First-principles data

orthorhombic LiFeO$_3$ (100) surface (Pnna, No. 52), 9.5 Å thick film; GGA-PBEsol (remark: not the ground state); magnetic moment per atom 0.50 μB/atom
monoclinic In$_4$AlN$_2$As$_3$ (Cm, No. 8), Si$_{\mathrm{In}}$ (next to 4 As), 1 out of 12; r²SCAN; N(E) within ~0.4 eV of E$_F$ 0.095 states/eV per atom
La2CoNiO6 (R-3), Mn substituting for Ni, 1 in 4; r²SCAN; cell parameter a 5.477 Å; c-axis length 13.12 Å; average of the 6 shortest interatomic distances from the doping site 1.919 Å; volume change per atom 0.151 %
Pt3Ag5 (R-3m), neutral Ag vacancy (site 3 of 3), 32-atom cell, Pt-rich; GGA-PBEsol; energy of formation 0.88 eV